Calculated properties

r2SCAN run on La5Si3 (space group P63/mcm) finished: ρ = 5.36 g/cm^3, decomposition energy (negative if stable) = 31 meV/atom, cohesion energy = 4.85 eV per atom, electronic DOS g(EF) = 0.69 per eV per atom [measured: La5Si3 (I4/mcm): density 5.828 g/cm³ (X-ray)]
r2SCAN run on IrTaB (space group Pnma), (2 1 0) surface plane finished: work function φ = 4.66 eV
r2SCAN run on Al3ReLu2 (space group P6_3/mmc), (20-21) surface plane finished: γ_surf = 1.79 J/m^2
r²SCAN+U run on Y18FeMo5O36 (space group P-3) (remark: the magnetic order is undecided) finished: maximum atomic magnetic moment μ_max = 4.08 μ_B, μ0M = 0.05 T, energy by which FM order is favored over the best competing order = -2 meV per magnetic atom
r²SCAN+U run on VSiO3 (space group C2/c) finished: maximum atomic magnetic moment μ_max = 2.25 μ_B, μ0M = 0.00 T, energy by which FM order is favored over the best competing order = -146 meV per magnetic atom
r2SCAN run on Pd2Ta (space group Cmcm) (remark: the magnetic order is undecided) finished: maximum atomic magnetic moment μ_max = 0.21 μ_B, μ0M = 0.10 T, absolute value of the spin polarization at EF = 30 %, energy by which FM order is favored over the best competing order = 0.0 meV per magnetic atom
r²SCAN+rVV10 run on ZnPdTi4 (space group P4/mmm), neutral Zn vacancy, Zn-rich growth conditions finished: defect formation energy = 1.85 eV
r2SCAN run on V2Ac2YN6 (space group I4/mmm) finished: total magnetic moment per atom = 0.00 μ_B/atom